First-principles data

crystal	symmetry	functional	result
Bi1 Hf2 Na1 O6	No. 44	r2SCAN+D3(BJ)-ATM	lowest optical-branch frequency at the BZ center (negative for an imaginary mode) 29.53 1/cm; direction-averaged optical dielectric constant 4.845; long-wavelength refractive index n∞ averaged over polarisation directions 2.201
Ca2 K1 O5 Ta1	No. 71	r²SCAN	mean atomic volume 14.4 Å³/atom